| formula | symmetry | theory | result |
|---|---|---|---|
| Rh₅Cu | Cm | r2SCAN | magnetic moment at the Cu site 0.11 μB |
| V₆PdSi | Pm-3 | r2SCAN | magnetic moment at the V site 0.29 μB; magnetic moment at the Pd site 0.12 μB |
| CeSi5 | Immm | r2SCAN | magnetic moment at the Ce site 0.25 μB |
| MoCo₈ | I4/mmm | r2SCAN | magnetic moment at the Mo site -0.22 μB |